Calculations on the gas-phase dissociative ionization e⁻ + PtMe3 → PtMe2⁺ + CH3 + 2 e⁻ with CCSD(T)//ωB97X-D3(BJ) (remark: not checked against measurements) yield a thermochemical threshold energy at 0 K of 9.66 eV.
With HSE06, we obtain for gallium-site tin (SnGa) in gallium(III) arsenide a distance from the Sn atom to its nearest neighbour, As (charge +1) of 2.58 Å and a displacement of the Sn atom from the lattice site (charge +1) of 0.03 Å.
With CCSD(T)//ωB97X-D3(BJ), we obtain for the dissociation of an isolated PHF molecule into PH and F⁻ upon capture of a free electron (remark: not checked against measurements) a thermochemical threshold energy at 0 K of 1.29 eV.
With r²SCAN, we obtain for Sr$_{3}$Au$_{2}$ (#148) a lattice constant a (hexagonal axes) of 9.657 Å and a lattice constant c (hexagonal axes) of 18.518 Å.
Calculations on an O atom (of a hydroxyl; neighbours Ga at 1.93 Å (which has 4 O), In at 2.13 Å (5 O); H at 1.000 Å; 1.0 Å from the defect) at interstitial H (charge -1; as a hydroxyl; nearest metals Ga at 2.4 Å, In at 2.5 Å, Zn at 2.7 Å, In at 2.9 Å and In at 3.0 Å) in low-density amorphous InGaZnO$_{4}$ (4.75 g/cm³) with r²SCAN (remark: not checked against measurements; a learned potential made the glass; metals trap two of the electrons, and in HSE06 such forms are almost never as stable as charge +1; without the cell's charged background, about 0.2 eV higher per unit of positive charge; with the core hole its sign may differ) yield an initial-state O 1s binding-energy shift (relative to its element's mean in the defect-free film) of 0.17 eV and an initial-state O 1s binding-energy shift (relative to the same atom without the defect) of 0.82 eV.
Calculations on a freestanding NW (wire axis ∥ [100], D = 1.47 nm) of IrAl (#221) (38 atoms per unit cell, composition Al$_{19}$Ir$_{19}$) with r²SCAN yield a density of states at the Fermi level of 0.362 states/(eV atom).
Calculations on Ta–O bond cleavage in TaO(OH)$_{2}$-OTaO(OH)$_{2}$ (a cluster model of Ta$_{2}$O$_{5}$) by Cl⁻ in aqueous solution (3 additional explicit waters, etchant concentration 1 mol/L, via initial coordination of the entering group to the metal) with ωB97M-V/SMD//B3LYP-D4 (remark: this method missed its lab check; the metal has fewer neighbors than in many solids, so may react far more easily than its film; the metal may hold too few waters; ωB97M-V's barriers on metals are below measured ones; forms with a further bridge, which can be much lower, were left out) yield a Gibbs energy barrier at 25 °C (largest rise from the reactants or any minimum reached first, even off the path) of 63.6 kJ/mol and a log10 of the Eyring rate per bond in s⁻¹ (25 °C, 1 mol/L of etchant) of 1.6.
Calculations on hydrogen interstitial migration in hafnium (#194) with PBEsol on rescaled r2SCAN geometries (remark: the same calculation in r2SCAN missed its lab check on activation energies) yield a migration barrier for diffusion in three dimensions (without zero-point energy) of 0.48 eV and a migration barrier for diffusion in three dimensions (with zero-point energy from r2SCAN) of 0.47 eV.